First-principles data

shorted MIM capacitor with a wurtzite Al0.67Sc0.33N(0001) dielectric and W(110) electrodes, 8 cation planes thick, ordered alloy with zigzag chains of the rarer cation, bcc W strained to fit the film, abrupt single-domain model, polarized from bottom to top, with one N moved from the film's outermost layer into the electrode at the bottom interface, one per 83 Å², neutral cell by r2SCAN+rVV10 (remark: not checked against measurements) -> d(vacancy–nearest W) after relaxation 2.20 Å, d(vacancy–nearest Sc) after relaxation 1.80 Å, d(vacancy–nearest N) after relaxation 2.68 Å, d(vacancy–nearest Al) after relaxation 1.71 Å, shortest N–W separation of the relocated N after relaxation 2.00 Å